[RPBE] Co at the Ir(111)/TiN(001) coincidence interface, one solute atom per 1.02 nm², matched at 16:11 surface cells, rotated by 4.3°, TiN strained by 3.6% and 0.3% (remark: the same calculation in r2SCAN missed its lab check; an idealized interface, with no sites tried inside the TiN): Rice-Wang change in the work of separation per solute atom (negative if embrittling) (solute on the Ir fracture surface) = -0.03 eV
[optB88-vdW//rev-vdW-DF2] SiH3 adsorbed on the Mo(321) surface precovered with 6.3 × 10^14 Br atoms/cm², 1.11 nm² cell (remark: the same calculation in rev-vdW-DF2 missed its lab check on clean surfaces; the layer rearranges into a higher form than its reference, and a lower one may exist): formation energy (against SiH4(g) and H2(g)) = -1.37 eV, change in adsorption energy from the clean surface (positive if weaker) = 0.87 eV
[r²SCAN] amorphous In-Ga-Zn oxide (In:Ga:Zn = 5:1:6), O atom (bonded to 2 In and 2 Zn; 2.93 Å from the defect) at an O vacancy holding two H (charge 0; as two H on metals; the missing O was bonded to 4 Zn; nearest metals Zn at 1.9 Å, Zn at 1.9 Å, Zn at 1.9 Å, Zn at 2.2 Å and Ga at 3.5 Å) (remark: not checked against measurements; a learned potential made the glass; with the core hole its sign may differ): initial-state O 1s binding-energy shift (relative to its element's mean in the defect-free film) = -0.03 eV, initial-state O 1s binding-energy shift (relative to the same atom without the defect) = -0.19 eV
[collision-limit rate theory on r2SCAN-D4//ωB97X-D3(BJ)] protonolysis reaction TaH(CH3)3Cl(g) + H2(g) → TaH2(CH3)3(g) + HCl(g) (remark: the same calculation in ωB97M-V missed its lab check on rates; no saddle was found, and the real rate may be far lower): log10 of an upper bound on the rate constant in cm³ molecule⁻¹ s⁻¹ (100 °C, high-pressure limit) = -31.8, log10 of an upper bound on the rate constant in cm³ molecule⁻¹ s⁻¹ (200 °C, high-pressure limit) = -26.6, log10 of an upper bound on the rate constant in cm³ molecule⁻¹ s⁻¹ (300 °C, high-pressure limit) = -23.2, log10 of an upper bound on the rate constant in cm³ molecule⁻¹ s⁻¹ (400 °C, high-pressure limit) = -20.9